DFT results

r2SCAN meta-GGA predicts that IrGaAl4 (space group I41/amd) has a (ρλ)_max (worst transport axis) of 15.6 ×10⁻¹⁶ Ω m². r2SCAN+U+rVV10 predicts that Na2CuMnI6 (space group R3) has a total magnetic moment per atom of 0.40 μB per atom. r2SCAN meta-GGA predicts that BaY5Ag6 (space group Cmmm) has an optical dielectric constant (real part, 633 nm) of -2.8 and an imaginary part of the relative permittivity at 633 nm of 6.6. r2SCAN meta-GGA predicts that Mg5Ag4Ge (space group P4/mmm) has a shortest Mg–Ag distance of 2.86 Å and a shortest Mg–Ge distance of 2.89 Å.